First-principles data

fluorinated anatase TiO2(101), with 5.2 terminal F and 5.2 bridging F per nm², surface Ti atom (bonded to 2 F and 4 O, and to O of the adsorbate; 1.5 Å below the adsorbate-free surface's top heavy atom) beside intact adsorbed EtOH, coverage 0.86 per nm² by HSE06 ΔSCF on r2SCAN+rVV10 geometries (remark: its lab check passed, but had no case like this; less sure, as electrons probably drifted into a level that the hole pulls down; less sure for a transition metal in a compound) → core-level Ti 2p3/2 binding-energy shift (relative to the substrate's own line) 0.67 eV
clean TiN(100) slab, surface Ti atom (bonded to 5 N, and to Cl of the adsorbate; 0.1 Å below the adsorbate-free surface's top heavy atom; one of 3 alike) beside the adsorbed product of the step AlCl3 → AlCl2* + Cl*, areal coverage of 0.86 per square nanometer by PBEsol ΔSCF on r2SCAN+rVV10 geometries (remark: its lab check passed, but had no case like this; the product may have lower forms) → core-level Ti 2p3/2 binding-energy shift (relative to the substrate's own line) 0.13 eV